Calculated properties

## ordered In0.25Al0.75As0.5Sb0.5 (space group R3m, #160), at 6 GPa
PBEsol+SOC results
computed band gap: 0.49 eV

## Al2 As4 In5 P3 (space group R3m, #160)
PBEsol results
energy of formation: -0.26 eV/atom

## Mo1 Nb6 Sn1 (space group Pm-3, #200)
HSE06 results
computed band gap: 0.00 eV

## Li1 Na2 Sb1 (space group P63/mmc, #194)
HSE06 results
computed smallest direct gap: 1.291 eV